YScMgCo (space group P4mm) / DFT-r2SCAN / avg. Bader charge (Y) 1.22 e / avg. Bader charge (Sc) 1.26 e / avg. Bader charge (Mg) -0.20 e / avg. Bader charge (Co) -2.28 e